DFT results

[PBE+D3(BJ)] 4H-stannic sulfide: modulus of rigidity (Hill average) = 23.51 GPa, E_VRH = 57.76 GPa, C11 = 125.8 GPa, C12 = 32.67 GPa, C13 = 12.35 GPa
[MACE-MPA-0 (machine-learned potential)] InCuSc2O4 in P-6m2, on the lattice of InCuGa2O4: modulus of rigidity (Hill average) = 67.57 GPa, E_VRH = 182.7 GPa, C11 = 303.4 GPa, C12 = 138.0 GPa, C13 = 124.1 GPa, C33 = 512.1 GPa